Calculated properties

formula	symmetry	method	result
Pu(BH4)2	R-3m	r²SCAN	mean phonon frequency ⟨ω⟩ for Pu atoms 58 cm-1; mean phonon frequency ⟨ω⟩ for B atoms 576 cm-1; mean phonon frequency ⟨ω⟩ for H atoms 1293 cm-1
Cd5ZnO6	C2/m	r²SCAN	phonon band center 231 cm-1; Debye temp. (from avg. phonon frequency) 442 K; largest gap in the vibrational density of states (VDOS) 0 cm-1; zero-point energy (ZPE) 42.9 meV/atom; c_v at 298 K 0.366 kJ/(kg K)
InSb2Se3	P-3m1	r2SCAN+rVV10	phonon band center 112 cm-1; Debye temp. (from avg. phonon frequency) 215 K; largest gap in the vibrational density of states (VDOS) 0 cm-1; zero-point energy (ZPE) 20.8 meV/atom; c_v at 298 K 0.244 kJ/(kg K)
Na3FeO3	P21/c	r2SCAN+U	mean phonon frequency ⟨ω⟩ for Na atoms 204 cm-1; mean phonon frequency ⟨ω⟩ for Fe atoms 275 cm-1; mean phonon frequency ⟨ω⟩ for O atoms 376 cm-1